Calculated properties

| crystal | system | method | remark | result |
|---|---|---|---|---|
| a shorted capacitor of tetragonal (P4mm) PbZr0.5Ti0.5O3 (001) between NbO2-ended SrNbO3(001) electrodes | 17 cation planes thick, ending in PbO, ordered alloy, cubic perovskite SrNbO3 strained to fit the film, abrupt single-domain model, at the interface that the polarization points away from | r2SCAN+rVV10 | not checked against measurements | number of contacts per unit area between film O and electrode Nb atoms 6.3 per nm²; min. contact length (film O to electrode Nb) 1.87 Å; ⟨d⟩ of O(film)–Nb(electrode) contacts 1.89 Å; number of contacts per unit area between film Pb and electrode Nb atoms 25.2 per nm²; min. contact length (film Pb to electrode Nb) 3.67 Å; ⟨d⟩ of Pb(film)–Nb(electrode) contacts 3.68 Å |
| wurtzite ZnO(0001) film sandwiched between N-terminated NbN(111) electrodes under short-circuit conditions | 8 cation planes thick, rock-salt NbN strained to fit the film, abrupt single-domain model, at the interface that the polarization points away from | r2SCAN+rVV10 | not checked against measurements; an electrode reconstructed | number of contacts per unit area between film O and electrode Nb atoms 11.1 per nm²; min. contact length (film O to electrode Nb) 2.25 Å; ⟨d⟩ of O(film)–Nb(electrode) contacts 2.25 Å |